Q: What does rev-vdW-DF2 give for triclinic InAlOs2O8 (space group P-1) (remark: doubtful: it includes the strain energy of another functional's geometry)?
A: The enthalpy of mixing ΔH_mix from the P21/c end members OsAlO4 and OsInO4 is 19.16 meV atom⁻¹.